Calculated properties

- GeBiSbTe4, two-dimensional structure, under an in-plane biaxial strain of +1.2%: hybrid DFT (HSE06) calculated band gap 0.5 eV
- trigonal SiC in #156, +2% strain along the [1-100] axis, no transverse cell relaxation: mBJ harmonic average of the effective mass of holes over crystal directions 0.564 m_0, median optical transition energy 8.288 eV; vs measured: SiC (6H, P63mc): hole mass 1 m_e (p-type, Hall measurements)